Computed values

CrNi4 (I4/m, No. 87) was studied in MEAM (force field), where its Hill shear modulus equals 79.50 GPa, its Young's modulus (Voigt–Reuss–Hill average) equals 208.9 GPa, its stiffness matrix element C11 equals 272.1 GPa, its stiffness matrix element C12 equals 131.5 GPa, its stiffness matrix element C13 equals 157.5 GPa and its stiffness matrix element C33 equals 245.2 GPa.